SevenNet-0 (machine-learned potential) gives TaCo2Al (space group P4/mmm) a volume of 13.0 Å³ per atom.
GLLB-SC gives rhombohedral ZnGeN2 (space group R-3m) a hole mass (harmonic mean over directions) of 0.763 m_e.
In the lab, CdS (wurtzite, P63mc) at ambient pressure shows a hole mass of 0.8 m_e. DFT (PBE) gives greenockite (CdS) (at 2 GPa) a hole mass (harmonic mean over directions) of 0.347 m_e.
Experiment gives LaAs (Fm-3m) a bulk modulus of 92 GPa. DFT (PBEsol) gives NaCl-type LaAs a bulk modulus of 71 GPa.
PET-OMat-S (machine-learned potential) gives hexagonal Cu2La (space group P6/mmm) a shear modulus (Hill average) of 14.61 GPa, a Young's modulus (Hill average) of 40.87 GPa, an elastic constant C11 of 103.9 GPa, an elastic constant C12 of 82.65 GPa, an elastic constant C13 of 46.19 GPa and an elastic constant C33 of 76.29 GPa.
PET-MAD-S 1.6 (machine-learned potential) gives YB6 (space group Pm-3m) (+1.5% biaxial strain in the (001) plane) a volume of 9.9 Å³ per atom.
DFT (PBEsol) gives Ti2CN (space group P4/mmm) a longitudinal speed of sound in a polycrystal of 10.34 km/s, a transverse speed of sound in a polycrystal of 6.303 km/s and an elastic Debye temperature of 975.9 K.
DFT (PBEsol) gives cubic CuLi2Sb (space group F-43m) (+1% uniaxial strain along [111]) a mean electron effective mass of 0.47 electron masses.